DFT (r2SCAN) predicts that Na3LiCu4O4 in Imm2 (remark: doubtful: the cell and its end members may not have kept one structure) has an energy of mixing ΔE_mix (reference states: LiCuO and NaCuO, both in space group I4/mmm) of 31.41 meV/atom.